Within PBEsol, the PdPtSe4 (010) surface in #14 (11.8 Å film) is found to have a nearest-neighbor distance averaged over all atoms of 2.388 angstrom, a slab thickness between the outermost nuclei of 10.69 angstrom and a closest atom–atom distance of 2.367 angstrom.
Within r2SCAN, the ordered NbAs0.5P0.5 (010) surface in #44 (5.1 Å film) is found to have a nearest-neighbor distance averaged over all atoms of 2.512 angstrom, a slab thickness between the outermost nuclei of 3.336 angstrom and a closest atom–atom distance of 2.457 angstrom.
Within PBE+D3(BJ), a sheet of Pt3S2Se4 in C2/m (1 layer) is found to have a nearest-neighbor distance averaged over all atoms of 2.457 angstrom, a thickness between the outermost atoms of 2.683 angstrom, an a-axis length of 3.646 angstrom and a b-axis length of 18.96 angstrom.
The (001) surface of rock-salt NbC in Fm-3m (6.7 Å film) was studied in PBE, where its nearest-neighbor distance averaged over all atoms equals 2.167 angstrom, its slab thickness between the outermost nuclei equals 4.613 angstrom and its closest atom–atom distance equals 2.088 angstrom.
Within r2SCAN+D3(BJ), a 2D form of ReMoS3Se in #6 (2 layers) is found to have a nearest-neighbor distance averaged over all atoms of 2.400 angstrom, a thickness between the outermost atoms of 9.622 angstrom and a mean interlayer distance of 6.253 angstrom.
the ordered Na0.5Li0.5S (010) surface in #12 (4.6 Å film) was studied in PBEsol, where its nearest-neighbor distance averaged over all atoms equals 2.381 angstrom, its slab thickness between the outermost nuclei equals 2.583 angstrom and its closest atom–atom distance equals 2.137 angstrom.
Within r2SCAN, a 2D form of BiSb3O2S4 is found to have a nearest-neighbor distance averaged over all atoms of 2.310 angstrom, a thickness between the outermost atoms of 3.231 angstrom, an a-axis length of 4.103 angstrom, a b-axis length of 10.26 angstrom, an avg. distance from Sb to its 3 NNs of 2.445 angstrom and an avg. distance from Bi to its 3 NNs of 2.204 angstrom.
Within PBE, a (101) slab of Fe2CaP2 (about 7 Å thick, with Sb for the outermost P) is found to have a nearest-neighbor distance averaged over all atoms of 2.406 angstrom, a thickness between the outermost atoms of 7.223 angstrom and a distance from a substituent to the closest unsubstituted atom of the slab of 2.503 angstrom.
Within PBEsol, the fcc La (001) surface in #225 (15.3 Å film) is found to have a nearest-neighbor distance averaged over all atoms of 3.519 angstrom, a slab thickness between the outermost nuclei of 12.32 angstrom and a closest atom–atom distance of 3.514 angstrom.
Within PBEsol, the (11-20) surface of CSi3 in R3m (10.0 Å film) is found to have a nearest-neighbor distance averaged over all atoms of 2.004 angstrom, a slab thickness between the outermost nuclei of 9.914 angstrom and a closest atom–atom distance of 1.834 angstrom.
Within PBEsol, the β-NaS (11-20) surface in #194 (6.7 Å film) is found to have a nearest-neighbor distance averaged over all atoms of 2.444 angstrom, a slab thickness between the outermost nuclei of 4.450 angstrom and a closest atom–atom distance of 2.160 angstrom.
Within PBE, the ordered In0.25Al0.75 (110) surface in #47 (7.2 Å film) is found to have a nearest-neighbor distance averaged over all atoms of 2.896 angstrom, a slab thickness between the outermost nuclei of 5.446 angstrom and a closest atom–atom distance of 2.808 angstrom.
the NiMo (101) surface in #129 (10.9 Å film) was studied in PBE, where its nearest-neighbor distance averaged over all atoms equals 2.511 angstrom, its slab thickness between the outermost nuclei equals 9.753 angstrom and its closest atom–atom distance equals 2.444 angstrom.
the SnCu2Ag (100) surface in #31 (6.7 Å film) was studied in PBEsol, where its nearest-neighbor distance averaged over all atoms equals 2.673 angstrom, its slab thickness between the outermost nuclei equals 4.878 angstrom and its closest atom–atom distance equals 2.624 angstrom.
Within PBE, the V2CN (110) surface in #123 (8.3 Å film) is found to have a nearest-neighbor distance averaged over all atoms of 2.002 angstrom, a slab thickness between the outermost nuclei of 6.436 angstrom and a closest atom–atom distance of 1.945 angstrom.
Within PBEsol, the Zr2Hf2CN3 (11-20) surface in #160 (8.1 Å film) is found to have a nearest-neighbor distance averaged over all atoms of 2.170 angstrom, a slab thickness between the outermost nuclei of 6.474 angstrom and a closest atom–atom distance of 2.101 angstrom.
The (11-20) surface of InGaZnO4 in R3m (6.7 Å film) was studied in PBE, where its nearest-neighbor distance averaged over all atoms equals 1.959 angstrom, its slab thickness between the outermost nuclei equals 5.298 angstrom and its closest atom–atom distance equals 1.867 angstrom.
Within PBEsol, the WSiC2 (11-20) surface in #156 (9.3 Å film) is found to have a nearest-neighbor distance averaged over all atoms of 1.895 angstrom, a slab thickness between the outermost nuclei of 7.940 angstrom and a closest atom–atom distance of 1.808 angstrom.
the body-centered cubic Mo (001) surface (7.9 Å film) was studied in PBE, where its nearest-neighbor distance averaged over all atoms equals 2.662 angstrom, its slab thickness between the outermost nuclei equals 6.024 angstrom and its closest atom–atom distance equals 2.638 angstrom.
the Co2Fe (001) surface in #139 (21.3 Å film) was studied in PBEsol, where its nearest-neighbor distance averaged over all atoms equals 2.437 angstrom, its slab thickness between the outermost nuclei equals 19.41 angstrom and its closest atom–atom distance equals 2.409 angstrom.
Within PBEsol, the ZrSiC2 (10-10) surface in #186 (11.5 Å film) is found to have a nearest-neighbor distance averaged over all atoms of 1.933 angstrom, a slab thickness between the outermost nuclei of 11.13 angstrom and a closest atom–atom distance of 1.792 angstrom.
A (001) slab of NiSi (about 11 Å thick, with Co for the outermost Ni) was studied in PBEsol, where its nearest-neighbor distance averaged over all atoms equals 2.247 angstrom, its thickness between the outermost atoms equals 9.380 angstrom and its distance from a substituent to the closest unsubstituted atom of the slab equals 2.213 angstrom.
the anatase-type ZrO2 (110) surface (4.2 Å film) was studied in PBEsol, where its nearest-neighbor distance averaged over all atoms equals 1.966 angstrom, its slab thickness between the outermost nuclei equals 2.923 angstrom and its closest atom–atom distance equals 1.928 angstrom.
the MoNbN2 (11-20) surface in #187 (7.3 Å film) was studied in PBEsol, where its nearest-neighbor distance averaged over all atoms equals 2.078 angstrom, its slab thickness between the outermost nuclei equals 5.837 angstrom and its closest atom–atom distance equals 2.016 angstrom.